DFT results

crystal, symmetry, case, theory, remark, result
SnPtCa, "P31m, No. 157", "neutral C interstitial (C(i)), supercell of 27 atoms", r2SCAN+D3(BJ)-ATM+SOC, -, density of states within about 0.4 eV of the Fermi level 0.423 states/eV per atom
GaZn3Ag12, "P4/mmm, No. 123", "neutral Ag on the Zn site (AgZn) (site 1 of 2), 32-atom cell, chemical potentials of the pure elements", DFT-HSE06, doubtful: it includes the strain energy of another functional's geometry, defect formation energy 0.1 eV